Calculated properties

Task: estimate the r2SCAN result for Ti substituting for Hf in a Ti₃AlC(001)/monoclinic HfO₂(001)/Ti₃AlC(001) stack (3.0 Å from the electrode's outer plane at interface 1, at a site bonded to 6 O, 7.5×10¹³ per cm²) (remark: one site in one model).
Answer: number of electrons the electrode gains from the defect, from Bader analysis -0.21, distance from the Ti atom to its nearest bonded neighbour, O 1.93 angstrom and Bader partial charge of Ti 1.96 e

Task: estimate the HSE06 result for interstitial O in a stack of amorphous HfO2 between TiN(001) electrodes with 5.2 more O per nm² (1.5 Å from the electrode's outer plane at interface 1, 8.6×10¹³ per cm²) (remark: one site in one model; includes another atom's leaving its site).
Answer: number of electrons the electrode gains from the defect, from Bader analysis -1.57 and Bader partial charge of O -1.18 e

Q: What does LAK give for Cl substituting for O in a TaC(001)/monoclinic HfO₂(001)/TaC(001) stack (site coordinated to 2 Hf and 1 Ta, 2.3 Å from the electrode's surface plane at interface 1, 7.5×10¹³ cm⁻²) (remark: one site in one model)?
A: The number of electrons the electrode gains from the defect, from Bader analysis is 0.50 and the Bader partial charge of Cl is -0.72 e.

Q: What does r2SCAN give for a vacancy on an O site in a stack of (010)-oriented monoclinic HfO₂ between W(110) electrodes, enriched by 5.6 O atoms per square nanometre (in monoclinic HfO₂, 3.9 Å from the outermost electrode layer at interface 1, site with 3 Hf nearest neighbours, areal density 9.4×10¹³ cm⁻²) (remark: one site in one model)?
A: The number of electrons the electrode gains from the defect, from Bader analysis is 1.06 and the shortest distance across the vacancy, Hf-Hf is 3.81 angstrom.